r2SCAN run on 2H-molybdenum disulfide (P6_3/mmc, no. 194), tungsten–nitrogen defect pair (W_Mo–N_S), 2H polytype, at the measured lattice, charge -1, atom: N with 1 W at 2.01 Å and 2 Mo at 2.03 Å, part of the defect finished: Bader charge of N (ground state) = -1.16 e
r2SCAN on r2SCAN+rVV10 geometries run on β-Si3N4(0001) with 6.0 OH and 6.0 NH per nm², surface N atom (bonded to 2 H and 2 Si; donating 2 H bonds to O; 1.3 Å below the adsorbate-free surface's top heavy atom) beside intact adsorbed AlCl3, coverage 0.67 per nm² (remark: the surface is metastable, as it has a lower form; a bond of the surface opens) finished: Bader charge of N (ground state) = -1.80 e, Bader charge of N (with the core hole, counting its charge) = -1.57 e
r2SCAN run on gallium nitride, beryllium–beryllium defect pair (Be_i–Be_Ga), charge state +1 finished: Bader charge of N (mean over 2 atoms 1.5 Å from the defect's centre) = -1.92 e, Bader charge of N (one atom 2.0 Å from the defect's centre) = -1.81 e, Bader charge of N (one atom 2.4 Å from the defect's centre) = -1.85 e, Bader charge of N (one atom 2.7 Å from the defect's centre) = -1.81 e, Bader charge of Ga (mean over 2 atoms 2.9 Å from the defect's centre) = 1.60 e, Bader charge of Ga (mean over 2 atoms 3.1 Å from the defect's centre) = 1.60 e
r2SCAN on r2SCAN+rVV10 geometries run on uncovered (110) face of tantalum, N atom (in NH; bonded to H, and to 4 Ta of the surface) of the adsorbed product of the step NH2* → NH* + H* (earlier: NH2 is adsorbed alone), coverage = 0.81/nm2 (remark: the product may have lower forms) finished: Bader charge of N (ground state) = -1.55 e, Bader charge of N (with the core hole, counting its charge) = -1.37 e, adsorbate's gain of Bader electrons with the core hole (which overstates the charge transfer) = 0.61
r2SCAN on r2SCAN+rVV10 geometries run on TiN(111) with a complete NH monolayer at the would-be N positions, surface N atom (bonded to H and 3 Ti, and to Hf of the adsorbate; donating an H bond to F; level with the adsorbate-free surface's top heavy atom; one of 3 alike) beside intact adsorbed HfF4, coverage = 1.08/nm2 (remark: an idealized termination) finished: Bader charge of N (ground state) = -1.60 e, Bader charge of N (with the core hole, counting its charge) = -1.41 e, range of the initial-state N 1s shifts over the like atoms (highest less lowest) = 0.11 eV
r2SCAN on r2SCAN+rVV10 geometries run on uncovered (111) face of aluminum, N atom (in N2, which has no bond to the surface; bonded to N; one of 2 alike) of reacted N2O (split into N2 (with no bond to the surface) and O (on Al)), coverage = 0.91/nm2 (remark: other products may be lower) finished: Bader charge of N (ground state) = 0.00 e
r2SCAN on r2SCAN+rVV10 geometries run on bare Si(100) slab with p(2×2) dimer buckling, N atom (bonded to 2 C and Ta, and to Si of the surface; one of 2 alike) of intact adsorbed Ta(NtBu)(NEt2)3, coverage = 0.42/nm2 (remark: at best metastable, as a reacted form is lower) finished: Bader charge of N (ground state) = -1.46 e, Bader charge of N (with the core hole, counting its charge) = -1.30 e, adsorbate's gain of Bader electrons with the core hole (which overstates the charge transfer) = 0.27, range of the initial-state N 1s shifts over the like atoms (highest less lowest) = 0.12 eV
r2SCAN run on hexagonal boron nitride, magnesium–carbon defect pair (Mg_B–C_N), 0 charge state, lattice parameters fixed at experimental values finished: Bader charge of N (one atom 3.1 Å from the defect's centre) = -2.28 e, Bader charge of B (one atom 3.3 Å from the defect's centre) = 2.20 e, Bader charge of N (one atom 3.3 Å from the defect's centre) = -2.16 e, Bader charge of N (one atom 3.4 Å from the defect's centre) = -2.17 e, Bader charge of B (mean over 2 atoms 3.6 Å from the defect's centre) = 2.20 e
r2SCAN on r2SCAN+rVV10 geometries run on bare cubic TaN(100), distorted, N atom (bonded to 2 C and Sn; N-C 1.43 to 1.44 Å, N-Sn 2.13 Å) of intact adsorbed Sn(NMe2)4, coverage 0.65 per nm² (remark: the thin slab distorts; the surface is metastable, as it has a lower form; at best metastable, as a reacted form is lower) finished: Bader charge of N (ground state) = -1.24 e, Bader charge of N (with the core hole, counting its charge) = -1.19 e, adsorbate's gain of Bader electrons with the core hole (which overstates the charge transfer) = 0.73
r2SCAN on r2SCAN+rVV10 geometries run on silanol-terminated SiO2 (α-cristobalite, (101) face) with 4.9 single ≡Si–OH sites per nm², N atom (in a molecule with no bond to the surface; bonded to C and Mo; one of 2 alike) of intact adsorbed Mo(NtBu)2(NMe2)2, coverage = 0.61/nm2 finished: Bader charge of N (ground state) = -1.16 e, Bader charge of N (with the core hole, counting its charge) = -1.08 e, adsorbate's gain of Bader electrons with the core hole (which overstates the charge transfer) = 0.07
r2SCAN run on aluminum nitride, nitrogen–yttrium defect pair (N_i–Y_Al), charge -1, atom: N with 1 N at 1.49 Å, 2 Al at 1.76 to 1.87 Å and 1 Y at 2.19 Å, part of the defect finished: Bader charge of N (ground state) = -1.50 e, change in the Bader charge of N (from the perfect crystal) = 0.90 e
r2SCAN run on TiN(001)/m-HfO2(010)/TiN(001) stack with 7.5 extra O atoms per nm², N atom (bonded to 1 N at 1.40 Å and 3 Ti at 2.01 to 2.07 Å; 2.6 Å from the defect's centre; in the electrode's outer plane) at interstitial O (0.3 Å into the electrode from the electrode's outer plane) in a stack (remark: one small model of the interface; includes a wider rearrangement of the stack; atoms move off their sites) finished: Bader charge of N (ground state) = -0.97 e